Task: estimate the r²SCAN, for the best-conducting or the mean polarisation result for In2NiLi (#225).
Answer: lowest plasmon energy (best-conducting or mean polarization) 11.99 eV